First-principles data

Q: What does hybrid DFT (HSE06) give for a neutral rhodium antisite on the scandium site in ScRh2NiB (P4/mmm, no. 123) (30 atoms per supercell, pure elements as reference) (remark: doubtful: it includes the strain energy of another functional's geometry)?
A: The formation energy is 5.2 eV.

Q: What does hybrid DFT (HSE06) give for a neutral Pt-on-Nb antisite (site 2 of 5) in Nb14VPt (P4/mmm) (32-atom cell, from the pure elements) (remark: doubtful: it includes the strain energy of another functional's geometry)?
A: The formation energy is -1.9 eV.

Q: What does hybrid DFT (HSE06) give for a neutral vacancy on the tellurium sublattice (site 1 of 7) in Be2Hg5Te7 (Cm, no. 8) (42 atoms per supercell, pure elements as reference) (remark: doubtful: it includes the strain energy of another functional's geometry)?
A: The formation energy is 1.6 eV.

Task: estimate the rSCAN result for a neutral Li interstitial in Sc2CrH6 (Fm-3m) (36-atom cell, from the pure elements) (remark: doubtful: it includes the strain energy of another functional's geometry).
Answer: formation energy 0.6 eV

Q: What does LAK give for a neutral vacancy on the ruthenium sublattice (4-fold site) in V2Ru3 (I4/mmm, no. 139) (25-atom supercell, V-rich conditions) (remark: doubtful: it includes the strain energy of another functional's geometry)?
A: The formation energy is 0.8 eV.

Q: What does MACE-MPA-0 (machine-learned potential) give for a neutral O interstitial in SrPdAg4 (F-43m) (24-atom cell, from the pure elements)?
A: The formation energy is -1.6 eV.

Q: What does MACE-MPA-0 (machine-learned potential) give for a neutral selenium interstitial in Cd7S5Se2 (I-4m2, no. 119) (28 atoms per supercell, pure elements as reference)?
A: The formation energy is 1.5 eV.

Task: estimate the r2SCAN-L result for a neutral ruthenium antisite on the iridium site (site 3 of 3) in RuIr3 (C2/m, no. 12) (32-atom supercell, Ir-rich conditions) (remark: doubtful: it includes the strain energy of another functional's geometry).
Answer: formation energy 0.0 eV

Q: What does SevenNet-0 (machine-learned potential) give for a neutral vacancy on the sulfur sublattice (site 2 of 9) in Hf3Zr2S9Se (P3m1, no. 156) (45 atoms per supercell, pure elements as reference) (remark: doubtful: it includes the strain energy of another functional's geometry)?
A: The formation energy is 2.4 eV.

Task: estimate the hybrid DFT (HSE06) result for a neutral germanium antisite on the silicon site (next to 3 Ge and 1 Si) in Ge7Si3C4 (Cm, no. 8) (42 atoms per supercell, pure elements as reference) (remark: doubtful: it includes the strain energy of another functional's geometry).
Answer: formation energy 0.3 eV

Task: estimate the DFT (r2SCAN) result for a neutral vacancy on the tin sublattice (next to 6 Au) in AuCuSn2 (P-3m1, no. 164) (36 atoms per supercell, pure elements as reference) (remark: doubtful).
Answer: formation energy 1.0 eV

Q: What does DFT (LDA) give for a neutral sodium antisite on the potassium site (site 1 of 2) in K2NaGaI4 (P2/m, no. 10) (32 atoms per supercell, pure elements as reference) (remark: doubtful: it includes the strain energy of another functional's geometry)?
A: The formation energy is 0.8 eV.

Q: What does r2SCAN+rVV10 give for the neutral carbon interstitial in HfFe5 (F-43m, no. 216) (24-atom supercell, Fe-rich conditions) (remark: doubtful: it includes the strain energy of another functional's geometry)?
A: The formation energy is 1.1 eV.

Q: What does r2SCAN+D3(BJ) give for a neutral gallium antisite on the boron site in LaRu2Ga2B (P4/mmm, no. 123) (24 atoms per supercell, pure elements as reference)?
A: The formation energy is 1.8 eV.

Task: estimate the MACE-MPA-0 (machine-learned potential) result for the neutral hydrogen interstitial in V6CrGe (Pm-3, no. 200) (32 atoms per supercell, pure elements as reference).
Answer: formation energy -0.3 eV

Task: estimate the SevenNet-0 (machine-learned potential) result for a neutral vacancy on the molybdenum sublattice in MoPt6Pd (P4/mmm, no. 123) (32 atoms per supercell, pure elements as reference).
Answer: formation energy 2.3 eV

Q: What does DFT (r2SCAN) give for a neutral aluminum antisite on the manganese site in MnPdAl2 (P4/mmm, no. 123) (32 atoms per supercell, pure elements as reference)?
A: The formation energy is 0.6 eV.

Q: What does DFT (LDA) give for a neutral vacancy on the nitrogen sublattice (site 4 of 4) in Al3GaN4 (P3m1, no. 156) (32 atoms per supercell, pure elements as reference) (remark: doubtful: it includes the strain energy of another functional's geometry)?
A: The formation energy is 6.2 eV.

Task: estimate the hybrid DFT (HSE06) result for a neutral gold antisite on the tin site (site 1 of 3) in Ba2Au3Sn4As (P-4m2, no. 115) (30 atoms per supercell, pure elements as reference) (remark: doubtful: it includes the strain energy of another functional's geometry).
Answer: formation energy 0.6 eV

Q: What does r2SCAN+D3(BJ)-ATM+SOC give for a neutral tellurium antisite on the sulfur site in Mg4STe3 (Pmm2, no. 25) (32 atoms per supercell, pure elements as reference) (remark: doubtful: it includes the strain energy of another functional's geometry)?
A: The formation energy is 1.1 eV.

Task: estimate the DFT-PBEsol result for a neutral vacancy on the oxygen sublattice in CsBiO2 (C2/c, no. 15) (32 atoms per supercell, pure elements as reference).
Answer: formation energy 3.1 eV

Q: What does DFT-PBEsol give for a neutral Cs interstitial in CsKCdSn (Amm2) (32-atom cell, from the pure elements)?
A: The formation energy is 0.6 eV.

Q: What does SevenNet-0 (machine-learned potential) give for the neutral hydrogen interstitial in Cs2AgCl3 (Pnma, no. 62) (48 atoms per supercell, pure elements as reference)?
A: The formation energy is 1.5 eV.

Q: What does MS-PBEl give for a neutral lead antisite on the iodine site (site 1 of 3) in Pb4AsI5 (P-1, no. 2) (30 atoms per supercell, pure elements as reference) (remark: doubtful: it includes the strain energy of another functional's geometry)?
A: The formation energy is 2.5 eV.

Q: What does PET-OMat-S (machine-learned potential) give for a neutral platinum antisite on the rhodium site in Mo2RhPt (P4/mmm, no. 123) (32 atoms per supercell, pure elements as reference)?
A: The formation energy is -0.1 eV.

Task: estimate the DFT-PBEsol result for a neutral Co vacancy (site 1 of 2) in MgCo2BiO6 (R3) (40-atom cell, from the pure elements).
Answer: formation energy 2.7 eV

Task: estimate the DFT (LDA) result for a neutral vacancy on the cobalt sublattice (12-fold site) in Zr4Co7Ge3Si3 (R3m, no. 160) (34 atoms per supercell, pure elements as reference) (remark: doubtful: it includes the strain energy of another functional's geometry).
Answer: formation energy 2.1 eV

Task: estimate the MS0 result for a neutral vacancy on the titanium sublattice in Ti3Zn2N (P4132, no. 213) (24 atoms per supercell, pure elements as reference) (remark: doubtful: it includes the strain energy of another functional's geometry).
Answer: formation energy 2.5 eV

Q: What does DFT-PBEsol give for a neutral vacancy on the nitrogen sublattice (next to 4 In and 2 Sc) in Sc2In2GaN5 (Immm, no. 71) (30 atoms per supercell, pure elements as reference)?
A: The formation energy is 2.1 eV.

Q: What does MACE-MPA-0 (machine-learned potential) give for a neutral magnesium antisite on the yttrium site in MgY2SiO6 (R-3, no. 148) (40 atoms per supercell, pure elements as reference)?
A: The formation energy is 2.8 eV.

Q: What does hybrid DFT (HSE06) give for a neutral vacancy on the rhodium sublattice (4-fold site) in Ba2Rh3IrSn4 (P-4m2, no. 115) (30 atoms per supercell, pure elements as reference) (remark: doubtful: it includes the strain energy of another functional's geometry)?
A: The formation energy is 1.2 eV.

Q: What does DFT (r2SCAN) give for a neutral iodine interstitial in Li2TlI3 (P-4m2, no. 115) (48 atoms per supercell, pure elements as reference)?
A: The formation energy is 1.1 eV.